DFT-LDA predicts that Hg2ZnTe3 (I4/mmm) has a density of states within about 0.2 eV of the Fermi energy of 0.513 states/eV per atom.
PET-OMat-S (machine-learned potential) gives NiTi (P31m) (+2% uniaxial strain along [0001]) an energy difference ΔE with respect to the unstrained lattice of 1.430 meV/atom and an applied uniaxial stress (σ > 0 for tension) of 1.698 GPa.
DFT (PBEsol) gives FeRh₄AuGa₂ (P4/mmm) (+3% biaxial strain in the (001) plane, other dimensions held) an energy difference ΔE with respect to the unstrained lattice of 29.21 meV/atom and an average in-plane normal stress (+ tensile, − compressive) of 10.70 GPa.
DFT (PBEsol) predicts that ScSbSTe₂ (Imm2) has a density of states within about 0.2 eV of the Fermi energy of 0.469 states/eV per atom.